Calculated properties

Task: estimate the DFT (r2SCAN) result for the Ta-terminated rock-salt TaN(111) / fcc Ir(111) junction (listed from the bottom up, matched at 3:4 surface cells, strained by up to 0.5%, each crystal's close-packed rows turned from the last one's by 30°) (remark: this method missed its lab check; an idealized interface).
Answer: adhesion energy of iridium on TaN 6.12 J/m²

Task: estimate the RPBE result for the bcc Mo(110) / 4 atomic planes of fcc Ir(111) / bcc Mo(110) junction (listed from the bottom up, matched at 14:15:14 surface cells, strained by up to 1.5%, each crystal's close-packed rows turned from the last one's by 11° then 11°) (remark: the same calculation in r2SCAN missed its lab check; an idealized interface).
Answer: adhesion energy of the Ir/upper Mo interface 4.39 J/m²

Q: What does DFT-PBEsol give for fcc-Cu(111)/rs-TiN(001)/fcc-Cu(111) with a 6-atomic-layer TiN film (listed from the bottom up, matched at 5:3:5 surface cells, strained by up to 2.3%, each crystal's close-packed rows turned from the last one's by 14° then 14°, the two leads aligned) (remark: the same calculation in r2SCAN missed its lab check; an idealized interface)?
A: The thermodynamic work of adhesion, upper copper on TiN is 1.42 J/m².

Task: estimate the DFT (r2SCAN) result for the B1-TaN(111)/fcc-Cu(111) interface with N-terminated TaN (listed from the bottom up, matched at 9:13 surface cells, strained by up to 1.2%, each crystal's close-packed rows turned from the last one's by 14°) (remark: this method missed its lab check; an idealized interface).
Answer: adhesion energy of copper on TaN 1.00 J/m²

Q: What does DFT-PBEsol give for the C40 TaSi2(0001) / 7 atomic planes of N-terminated rock-salt TiN(111) / C40 TaSi2(0001) junction (listed from the bottom up, matched at 3:7:3 surface cells, strained by up to 3%, each crystal's close-packed rows turned from the last one's by 17° then 17°) (remark: the same calculation in r2SCAN missed its lab check; an idealized interface)?
A: The work of adhesion at the upper TiN/TaSi₂ interface is 3.40 J/m².

Q: What does DFT-PBEsol give for the bcc Mo(110) / 1 atomic plane of rock-salt TiN(001) / bcc Mo(110) junction (listed from the bottom up, matched at 7:5:7 surface cells, strained by up to 2.6%, each crystal's close-packed rows turned from the last one's by 9° then 9°) (remark: the same calculation in r2SCAN missed its lab check; an idealized interface; a layer is distorted or partly rebuilt)?
A: The thermodynamic work of adhesion, upper molybdenum on TiN is 3.17 J/m².

Q: What does RPBE give for the hcp Ru(0001) / 2 atomic planes of hcp Ti(0001) / hcp Ru(0001) junction (listed from the bottom up, matched at 16:13:16 surface cells, strained by up to 1.5%, each crystal's close-packed rows turned from the last one's by 14° then 14°) (remark: the same calculation in r2SCAN missed its lab check; an idealized interface; a layer is distorted or partly rebuilt)?
A: The adhesion energy of the Ti/upper Ru interface is 4.30 J/m².

Task: estimate the DFT (r2SCAN) result for the N-terminated rock-salt TaN(111) / MnP-type NiSi(010) junction (listed from the bottom up, matched at 10:3 surface cells, strained by up to 1.7%, each crystal's close-packed rows turned from the last one's by 7°) (remark: this method missed its lab check; an idealized interface).
Answer: W_adh for TaN (bottom)/NiSi (top) 1.40 J/m²

Task: estimate the RPBE result for the fcc Cu(001) / Al-terminated CsCl-type NiAl(001) junction (listed from the bottom up, matched at 5:4 surface cells, strained by up to 0.7%, each crystal's close-packed rows turned from the last one's by 27°) (remark: the same calculation in r2SCAN missed its lab check; an idealized interface).
Answer: work of adhesion between bottom Cu and top NiAl 2.29 J/m²

Q: What does rev-vdW-DF2 give for the CsCl-type NiAl(110) / one sheet of 2H-TaS2 / CsCl-type NiAl(110) junction (listed from the bottom up, matched at 4:5:4 surface cells, strained by up to 1.4%, each crystal's close-packed rows turned from the last one's by 25° then 25°, taking the sheet's zigzag rows) (remark: the same calculation in r2SCAN missed its lab check; an idealized interface)?
A: The work of adhesion (between the 2H-TaS2 and the upper NiAl) is 1.23 J/m².

Q: What does DFT (r2SCAN) give for the contact between the (111) face of face-centered cubic copper and the (0001) face of NbSi₂ in the C40 structure (listed from the bottom up, matched at 4:1 surface cells, strained by up to 2.7%, each crystal's close-packed rows turned from the last one's by 28°) (remark: this method missed its lab check; an idealized interface; it has moments that may be an artifact)?
A: The work of adhesion between bottom Cu and top NbSi₂ is 3.26 J/m².

Q: What does DFT-PBEsol give for the hcp Ti(0001) / CsCl-type RuAl(110) junction (listed from the bottom up, matched at 10:6 surface cells, strained by up to 0.8%, each crystal's close-packed rows turned from the last one's by 19°) (remark: the same calculation in r2SCAN missed its lab check; an idealized interface)?
A: The work of adhesion between bottom Ti and top RuAl is 4.79 J/m².